Calculated properties

WRh6Zn5 (space group No. 65) / r2SCAN meta-GGA / electrons per atom (filled shells, W 5d): 4.7 / band centre from the Fermi level (filled shells, W 5d): -3.97 eV / electrons per atom (filled shells, Rh 4d): 8.6 / band centre from the Fermi level (filled shells, Rh 4d): -2.59 eV / electrons per atom (filled shells, Zn 3d): 10 / band centre from the Fermi level (filled shells, Zn 3d): -7.02 eV
Ba2Ir2Zn3Ga (space group No. 8) / r2SCAN meta-GGA / electrons per atom (filled shells, Ga 4s): 1.5 / band centre from the Fermi level (filled shells, Ga 4s): -6.54 eV / electrons per atom (filled shells, Ga 4p): 2.6 / band centre from the Fermi level (filled shells, Ga 4p): -2.93 eV
Ag2Au3Zn3 (space group Immm) / r2SCAN meta-GGA / electrons per atom (filled shells, Ag 4d): 9.9 / band centre from the Fermi level (filled shells, Ag 4d): -5.04 eV / electrons per atom (filled shells, Au 5d): 9.8 / band centre from the Fermi level (filled shells, Au 5d): -5.01 eV / electrons per atom (filled shells, Zn 3d): 10 / band centre from the Fermi level (filled shells, Zn 3d): -7.85 eV
Ag2ZnNiF6 (space group No. 2) / r2SCAN+U / electrons per atom (filled shells, Ag 4d): 10 / band centre from the valence band top (filled shells, Ag 4d): -0.42 eV / electrons per atom (filled shells, Zn 3d): 10 / band centre from the valence band top (filled shells, Zn 3d): -3.87 eV / electrons per atom (filled shells, Ni 3d): 8.1 / band centre from the valence band top (filled shells, Ni 3d): -2.28 eV
CaPt2Zn (space group No. 166) / r2SCAN meta-GGA / electrons per atom (filled shells, Pt 5d): 9.3 / band centre from the Fermi level (filled shells, Pt 5d): -3.21 eV / electrons per atom (filled shells, Zn 3d): 10 / band centre from the Fermi level (filled shells, Zn 3d): -7.37 eV
anti-Ruddlesden–Popper Ba4As2O / r2SCAN+rVV10 / electrons per atom (filled shells, Ba 5p): 5.9 / band centre from the valence band top (filled shells, Ba 5p): -13.18 eV / electrons per atom (filled shells, As 4s): 1.8 / band centre from the valence band top (filled shells, As 4s): -8.83 eV / electrons per atom (filled shells, As 4p): 4.9 / band centre from the valence band top (filled shells, As 4p): -0.87 eV
In6SnBr8 (space group No. 148) / r2SCAN+rVV10 / electrons per atom (filled shells, In 5s): 1.9 / band centre from the valence band top (filled shells, In 5s): -2.61 eV / electrons per atom (filled shells, In 5p): 0.9 / electrons per atom (filled shells, Sn 5s): 1.9 / band centre from the valence band top (filled shells, Sn 5s): -5.18 eV / electrons per atom (filled shells, Sn 5p): 1.5
praseodymium dihydride (space group No. 225) / r2SCAN meta-GGA / electrons per atom (filled shells, Pr 5d): 2.1 / band centre from the Fermi level (filled shells, Pr 5d): -2.79 eV / electrons per atom (filled shells, H 1s): 1.2 / band centre from the Fermi level (filled shells, H 1s): -4.39 eV
Ni2RuPdAl4 (space group No. 166) / r2SCAN meta-GGA / electrons per atom (filled shells, Ni 3d): 8.9 / band centre from the Fermi level (filled shells, Ni 3d): -2.19 eV / electrons per atom (filled shells, Ru 4d): 7.7 / band centre from the Fermi level (filled shells, Ru 4d): -2.72 eV / electrons per atom (filled shells, Pd 4d): 9.4 / band centre from the Fermi level (filled shells, Pd 4d): -4.41 eV
Ca4AsTe2Cl (space group No. 10) / r2SCAN+rVV10 / electrons per atom (filled shells, Te 5p): 5.4 / band centre from the valence band top (filled shells, Te 5p): -2.28 eV / electrons per atom (filled shells, Cl 3p): 5.8 / band centre from the valence band top (filled shells, Cl 3p): -5.63 eV
Sc6Rh2Ga (space group No. 71) / r2SCAN meta-GGA / electrons per atom (filled shells, Ga 4p): 2.9 / band centre from the Fermi level (filled shells, Ga 4p): -2.01 eV
CuInO(PO4) (space group No. 62) / r2SCAN meta-GGA / electrons per atom (filled shells, P 3p): 1.0 / band centre from the valence band top (filled shells, P 3p): -5.93 eV / electrons per atom (filled shells, O 2p): 5.0 / band centre from the valence band top (filled shells, O 2p): -3.56 eV
LaYRhZn (space group No. 216) / r2SCAN meta-GGA / electrons per atom (filled shells, Rh 4d): 8.4 / band centre from the Fermi level (filled shells, Rh 4d): -2.26 eV / electrons per atom (filled shells, Zn 3d): 9.9 / band centre from the Fermi level (filled shells, Zn 3d): -7.48 eV
C11H9BrCl2O2 (space group No. 2) / r2SCAN+rVV10 / electrons per atom (filled shells, C 2p): 2.7 / band centre from the valence band top (filled shells, C 2p): -4.95 eV / electrons per atom (filled shells, H 1s): 0.7 / band centre from the valence band top (filled shells, H 1s): -5.52 eV / electrons per atom (filled shells, O 2p): 4.4 / band centre from the valence band top (filled shells, O 2p): -3.67 eV
MoPd6Ga (space group No. 123) / r2SCAN meta-GGA / electrons per atom (filled shells, Mo 4d): 5.0 / band centre from the Fermi level (filled shells, Mo 4d): -3.03 eV / electrons per atom (filled shells, Pd 4d): 9.2 / band centre from the Fermi level (filled shells, Pd 4d): -3.30 eV / electrons per atom (filled shells, Ga 4s): 1.2 / band centre from the Fermi level (filled shells, Ga 4s): -6.70 eV
C10H14CoN4O8 (space group No. 2) / r2SCAN+rVV10 / electrons per atom (filled shells, N 2p): 3.3 / band centre from the valence band top (filled shells, N 2p): -5.14 eV / electrons per atom (filled shells, H 1s): 0.5 / band centre from the valence band top (filled shells, H 1s): -7.46 eV
Ag3HfF9 (space group No. 9) / r2SCAN meta-GGA / electrons per atom (filled shells, Ag 4d): 9.5 / band centre from the valence band top (filled shells, Ag 4d): -1.77 eV / electrons per atom (filled shells, Hf 5d): 1.4 / band centre from the valence band top (filled shells, Hf 5d): -4.39 eV / electrons per atom (filled shells, F 2p): 5.6 / band centre from the valence band top (filled shells, F 2p): -3.45 eV
cubic perovskite barium cerium oxide / r2SCAN meta-GGA / electrons per atom (filled shells, O 2p): 4.8 / band centre from the valence band top (filled shells, O 2p): -1.59 eV
Sr2MnNi3As4 (space group P-4m2) / r2SCAN meta-GGA / electrons per atom (filled shells, As 4p): 4.1 / band centre from the Fermi level (filled shells, As 4p): -3.66 eV
Au2InSn2 (space group No. 11) / r2SCAN meta-GGA / electrons per atom (filled shells, Au 5d): 9.6 / band centre from the Fermi level (filled shells, Au 5d): -5.14 eV / electrons per atom (filled shells, In 5s): 1.4 / band centre from the Fermi level (filled shells, In 5s): -5.18 eV / electrons per atom (filled shells, In 5p): 2.0 / band centre from the Fermi level (filled shells, In 5p): -3.76 eV
C8H14CaCl2N6O4 (space group No. 2) / r2SCAN+rVV10 / electrons per atom (filled shells, H 1s): 0.5 / band centre from the valence band top (filled shells, H 1s): -6.78 eV / electrons per atom (filled shells, Cl 3p): 5.7 / band centre from the valence band top (filled shells, Cl 3p): -1.10 eV
Cs2KYAs2 (space group Ibam) / r2SCAN+rVV10 / electrons per atom (filled shells, Cs 5p): 5.9 / band centre from the valence band top (filled shells, Cs 5p): -9.60 eV / electrons per atom (filled shells, K 3p): 6.0 / band centre from the valence band top (filled shells, K 3p): -14.42 eV / electrons per atom (filled shells, Y 4d): 1.9 / electrons per atom (filled shells, As 4s): 1.7
ordered Ga0.2Al0.8Sb (space group No. 44) / r2SCAN+rVV10 / electrons per atom (filled shells, Ga 4s): 1.1 / band centre from the valence band top (filled shells, Ga 4s): -6.76 eV / electrons per atom (filled shells, Ga 4p): 2.0 / electrons per atom (filled shells, Al 3p): 1.9 / electrons per atom (filled shells, Sb 5s): 1.4 / band centre from the valence band top (filled shells, Sb 5s): -9.50 eV
TiCrCo (space group Imma) / r2SCAN meta-GGA / electrons per atom (filled shells, Ti 3d): 2.9 / band centre from the Fermi level (filled shells, Ti 3d): -1.86 eV / electrons per atom (filled shells, Cr 3d): 5.2 / band centre from the Fermi level (filled shells, Cr 3d): -2.25 eV / electrons per atom (filled shells, Co 3d): 7.8 / band centre from the Fermi level (filled shells, Co 3d): -2.34 eV
LiMnPO4 (space group Pnma) / r2SCAN+U / electrons per atom (filled shells, Mn 3d): 5.2 / band centre from the valence band top (filled shells, Mn 3d): -2.06 eV / electrons per atom (filled shells, P 3p): 1.1 / band centre from the valence band top (filled shells, P 3p): -6.33 eV / electrons per atom (filled shells, O 2p): 5.1 / band centre from the valence band top (filled shells, O 2p): -4.09 eV
Ba3LaCd4 (space group No. 123) / r2SCAN meta-GGA / electrons per atom (filled shells, Cd 4d): 10 / band centre from the Fermi level (filled shells, Cd 4d): -8.93 eV
KPt2Pb2 (space group C2/m) / r2SCAN meta-GGA / electrons per atom (filled shells, Pb 6p): 2.4 / band centre from the Fermi level (filled shells, Pb 6p): -2.87 eV
CoGaAsO (space group No. 129) / r2SCAN meta-GGA / electrons per atom (filled shells, As 4s): 1.7 / band centre from the Fermi level (filled shells, As 4s): -11.01 eV / electrons per atom (filled shells, As 4p): 3.4 / band centre from the Fermi level (filled shells, As 4p): -3.39 eV / electrons per atom (filled shells, O 2p): 4.9 / band centre from the Fermi level (filled shells, O 2p): -5.10 eV
ordered Ba0.25Sr0.75Au (space group No. 229) / r2SCAN meta-GGA / electrons per atom (filled shells, Ba 5p): 6.0 / band centre from the Fermi level (filled shells, Ba 5p): -14.12 eV / electrons per atom (filled shells, Au 5d): 9.9 / band centre from the Fermi level (filled shells, Au 5d): -4.61 eV
Rh2CrSn (space group No. 123) / r2SCAN meta-GGA / electrons per atom (filled shells, Sn 5p): 2.6 / band centre from the Fermi level (filled shells, Sn 5p): -4.37 eV
V5Ge3C (space group No. 193) / r2SCAN meta-GGA / electrons per atom (filled shells, C 2p): 3.2 / band centre from the Fermi level (filled shells, C 2p): -4.61 eV
GeBrF (space group P21/m) / r2SCAN+rVV10 / electrons per atom (filled shells, Ge 4s): 1.8 / band centre from the valence band top (filled shells, Ge 4s): -5.23 eV / electrons per atom (filled shells, Ge 4p): 1.2 / band centre from the valence band top (filled shells, Ge 4p): -3.19 eV / electrons per atom (filled shells, Br 4p): 5.3 / band centre from the valence band top (filled shells, Br 4p): -1.79 eV